Computed values

Q: What does SevenNet-l3i5 (machine-learned potential) give for a substitutional Mn impurity at the Mo site in Al10 Mo1 Nb1 (R-3) (sublattice concentration 1/4)?
A: The substitution energy E_sub is 0.79 eV.

Q: What does GGA-PBE give for a substitutional F impurity at the N site in ordered Ti0.5Zr0.5N (R-3m) (sublattice concentration 1/14)?
A: The substitution energy E_sub is -0.46 eV.

Task: estimate the PET-MAD-S 1.6 (machine-learned potential) result for a substitutional vanadium impurity at the Zr site in N2 Ta1 Zr1 (P-6m2) (sublattice concentration 1/9).
Answer: substitution energy E_sub 1.70 eV

Q: What does PET-OMAD-S (machine-learned potential) give for a substitutional In impurity at the Ag site in Ag1 Al1 Li5 Sn1 (R3m) (sublattice concentration 1/4)?
A: The substitution energy E_sub is 0.03 eV.

Task: estimate the r²SCAN result for Zn substituting for Ga (4-fold site) in InGa2AlO6 (Cm) (1 in 8) (remark: doubtful: it includes the strain energy of another functional's geometry).
Answer: substitution energy E_sub 3.08 eV

Q: What does SCAN give for a substitutional Cl impurity at the Se site (site 1 of 2) in S1 Se1 Sn1 (P3m1) (sublattice concentration 1/8) (remark: doubtful: it includes the strain energy of another functional's geometry)?
A: The substitution energy E_sub is -0.70 eV.

Task: estimate the r²SCAN result for a substitutional As impurity at the Sb site in Bi1 La4 Sb1 (I4mm) (sublattice concentration 1/5).
Answer: substitution energy E_sub -0.15 eV

Task: estimate the MACE-MPA-0 (machine-learned potential) result for a substitutional O impurity at the N site (next to 2 Hf and 4 Ti) in Hf1 N6 Ti5 (P-1) (sublattice concentration 1/12).
Answer: substitution energy E_sub -1.64 eV

Q: What does GGA-PBEsol give for a substitutional Sb impurity at the Sn site in ζ′-Au5Sn (sublattice concentration 1/4) (remark: doubtful)?
A: The substitution energy E_sub is 0.40 eV.

Task: estimate the GGA-PBE result for a substitutional Ta impurity at the W site (site 2 of 4) in ordered WSe1.25Te0.75 (Pm) (sublattice concentration 1/8) (remark: doubtful: it includes the strain energy of another functional's geometry).
Answer: substitution energy E_sub -0.83 eV

Q: What does MACE-MPA-0 (machine-learned potential) give for a substitutional Cl impurity at the O site in Cs1 O6 Os2 (I4_1/amd) (sublattice concentration 1/24)?
A: The substitution energy E_sub is 0.99 eV.

Task: estimate the GGA-PBE result for a substitutional Si impurity at the N site (next to 3 In and 3 Sc) in In1 N3 Sc2 (P-3m1) (sublattice concentration 1/12).
Answer: substitution energy E_sub 5.34 eV

Q: What does r²SCAN give for a substitutional Zn impurity at the Al site (next to 2 As and 2 P) in Al3 As1 Ga3 P5 (P1) (sublattice concentration 1/6) (remark: doubtful: it includes the strain energy of another functional's geometry)?
A: The substitution energy E_sub is 1.43 eV.

Task: estimate the GGA-PBE result for a substitutional Bi impurity at the Te site in ordered CdSe0.5Te0.5 (P3m1) (sublattice concentration 1/9) (remark: doubtful: it includes the strain energy of another functional's geometry).
Answer: substitution energy E_sub 1.84 eV

Task: estimate the optB86b-vdW result for a substitutional vanadium impurity at the Hf site in AlB2-type HfB2 (sublattice concentration 1/8) (remark: doubtful: it includes the strain energy of another functional's geometry).
Answer: substitution energy E_sub 1.59 eV

Task: estimate the GGA-PBEsol result for a substitutional Ta impurity at the Ti site in rock-salt TiC (sublattice concentration 1/16).
Answer: substitution energy E_sub -0.07 eV